Calculated properties

Task: estimate the HSE06 result for C8H6Cu2I2N2 (space group P21/c).
Answer: calculated smallest direct gap 1.79 eV, calculated fundamental gap including spin–orbit effects 1.68 eV and calculated SOC-corrected minimum direct gap 1.68 eV

Q: What does r²SCAN give for Mn2Au3Al3 (space group P63/mcm)?
A: The m(Mn) is 4.00 μ_B, the m(Au) is 0.04 μ_B and the m(Al) is -0.04 μ_B.

Task: estimate the r²SCAN result for Hf₃Si₂ (space group P4/mbm).
Answer: bulk elastic modulus 150 GPa

Q: What does r²SCAN give for ZrRhGa (space group P63/mmc)?
A: The density of states at the Fermi level is 0.61 per eV per atom.

Q: What does r²SCAN give for Heusler TmAu₂In (space group Fm3̄m)?
A: The average net Bader charge per Tm atom is 1.72 e, the average net Bader charge per Au atom is -1.09 e and the average net Bader charge per In atom is 0.46 e.

Q: What does r²SCAN give for LaY₂Rh (space group Cmcm)?
A: The net magnetization is 0.20 μ_B/atom.

Task: estimate the HSE06 result for C7H6N2S3 (space group P21/c).
Answer: calculated smallest direct gap 2.40 eV and calculated fundamental gap including spin–orbit effects 2.24 eV

Q: What does r²SCAN give for CuInTi₄Se₈ (space group R3m)?
A: The electron effective mass in the ab plane is 6.0 m0 and the effective mass of electrons along the crystallographic c axis is 8.7 m0.

Task: estimate the r2SCAN+rVV10 shifted to the HSE06 gap result for C28H20Fe2N4O20Sr (space group P-1).
Answer: refractive index at 589 nm in a direction 34° from the b axis 1.68, index of refraction at 589 nm along a principal axis tilted 39° from a 1.74 and refractive index at 589 nm in a direction 58° from the b axis 1.88

Q: What does r²SCAN give for Y₃Co₄Ge₄ (space group Immm)?
A: The cell volume per atom is 17.1 Å³ per atom.

Q: What does r2SCAN+rVV10 give for Tb₆RhBr₁₀ (space group P1̄)?
A: The average electron effective mass is 6.00 m0.

Task: estimate the r²SCAN result for Sr₂PdSi₃ (space group P6/mmm).
Answer: absorption cross section per particle volume (C_abs/V) for a small sphere immersed in water, 400 to 700 nm 13 μm²/μm³ and absorption cross section per particle volume (C_abs/V) for a small sphere immersed in water, 700 to 1350 nm 9.3 μm²/μm³

Q: What does r2SCAN+rVV10 shifted to the HSE06 gap give for CsRb₂Bi (space group Fm3̄m)?
A: The n_∞ is 2.77, the electronic contribution to the dielectric constant is 7.67, the RI at 589 nm is 3.37, the energy at which direct absorption first reaches 1 per micrometre is 1.08 eV, the calculated absorption threshold measured from the band-gap energy is 0.15 eV and the energy at which direct absorption first reaches 10 per micrometre is 1.71 eV.

Task: estimate the r²SCAN result for V₄Cr₃Pt (space group P4/mmm).
Answer: average spin moment per V atom including induced moments 1.37 μ_B

Task: estimate the r2SCAN shifted to the HSE06 gap result for Bi4O3(BO3)2 (space group P21/c).
Answer: energy at which direct absorption first reaches 1 per micrometre 4.27 eV, calculated absorption threshold measured from the band-gap energy 0.27 eV, energy at which direct absorption first reaches 10 per micrometre 4.73 eV, direct-transition absorption coefficient α(589 nm) 0.00 per μm and ideal solar cell efficiency for a 0.5 μm thick absorber with direct absorption only 0.0 %

Task: estimate the r2SCAN+rVV10 result for CaCuBi (space group P6₃/mmc).
Answer: PDOS(E_F) of calcium 3d orbitals per eV per atom of Ca 0.043, PDOS(E_F) of copper 3d orbitals per eV per atom of Cu 0.008, PDOS(E_F) of bismuth 6s orbitals per eV per atom of Bi 0.002 and PDOS(E_F) of bismuth 6p orbitals per eV per atom of Bi 0.017

Task: estimate the r2SCAN+rVV10 result for Sr₄P₂Te (space group Fd3̄m).
Answer: ΔE_hull 77 meV atom⁻¹, crystal binding energy relative to isolated atoms 3.90 eV per atom, ρ_calc 3.26 g/cm^3 and formation energy with SOC -1.411 eV per atom

Q: What does r²SCAN give for MnPaTeS₂ (space group P2₁/m)?
A: The net magnetization is 0.00 μ_B/atom.

Q: What does HSE06 give for Sr₃PdGa₁₀O₂₀ (space group C2/m)?
A: The calculated smallest direct gap is 3.86 eV and the calculated fundamental gap including spin–orbit effects is 3.83 eV.

Q: What does r²SCAN give for Sr₃Zn₉In₂ (space group Immm)?
A: The absorption cross section per particle volume (C_abs/V) for a small sphere immersed in water, 400 to 700 nm is 15 μm²/μm³ and the absorption cross section per particle volume (C_abs/V) for a small sphere immersed in water, 700 to 1350 nm is 3.7 μm²/μm³.

Task: estimate the r²SCAN result for Cs₄Zn₃F₁₀ (space group Cmce).
Answer: single-crystal elastic constant C11 63.6 GPa, single-crystal elastic constant C12 27.8 GPa, single-crystal elastic constant C13 24.1 GPa, single-crystal elastic constant C22 61.4 GPa, single-crystal elastic constant C23 28.7 GPa and single-crystal elastic constant C33 60.6 GPa

Task: estimate the r²SCAN result for Mg4ZrN4 (space group P-1).
Answer: effective mass of holes at 36° to the ac-plane normal 1.9 m0, m* of holes at 42° from the normal to (100) 2.8 m0 and hole effective mass m_h* at 41° from [100] 6.9 m0

Q: What does r²SCAN give for FeNi₆Pt₂ (space group C2/m)?
A: The cell volume per atom is 11.9 Å³ per atom.

Task: estimate the r²SCAN result for SrPdPtO₆ (space group P312).
Answer: magnitude of the Pt spin magnetic moment with spin-orbit coupling 0.41 μ_B and magnitude of the O spin magnetic moment with spin-orbit coupling 0.16 μ_B

Task: estimate the r²SCAN result for K₂Al(IO₃)₆ (space group R3̄).
Answer: cell volume per atom 15.0 Å³ per atom

Task: estimate the r2SCAN+rVV10 result for SrMnGaP (space group P4/nmm) (remark: metallic, and in good metals electrons carry most of the heat).
Answer: K/G 2.66, longitudinal speed of sound 4.08 km s⁻¹, transverse speed of sound 2.04 km s⁻¹, average sound speed v_avg 2.29 km s⁻¹, Debye characteristic temperature 243 K and minimum lattice thermal conductivity 0.58 W/(m K)

Q: What does r2SCAN+rVV10 give for MnTeS4 (space group P2/m)?
A: The log-log slope of magnetic moment versus volume is 0.28 and the modulus of hydrostatic compression is 26.6 GPa.

Q: What does r²SCAN give for Hf₂MnAl₃ (space group R3̄m)?
A: The cell volume per atom is 16.9 Å³ per atom.

Q: What does r2SCAN+rVV10 give for Sr₃SbSe₄ (space group I4/mmm)?
A: The bare Drude plasma energy is 4.17 eV, the smallest eigenvalue of the unscreened plasma frequency tensor is 0.14 eV, the lowest plasmon energy is 2.16 eV, the energy width of the transparent range above the plasmon is 0.78 eV, the opaque-surface solar absorptance α_sol is 48 % and the VLT (10 nm film) is 94 %.

Task: estimate the r2SCAN+rVV10 result for CaGa₂Sb₂ (space group P6₃/mmc).
Answer: E_f -0.54 eV per atom

Task: estimate the r²SCAN result for Ni₁₂AlB₅ (space group Immm).
Answer: interband contribution to ε_2 at 3 eV 9.8 and interband contribution to ε_2 at 5 eV 7.2

Q: What does r2SCAN shifted to the HSE06 gap give for Na₂O₂ (space group P6̄2m)?
A: The n_∞ is 1.52, the electronic contribution to the dielectric constant is 2.31, the RI at 589 nm is 1.54, the long-wavelength Δn is 0.212, the birefringence Δn at 589 nm is 0.219 and the Abbe number V_d is 49.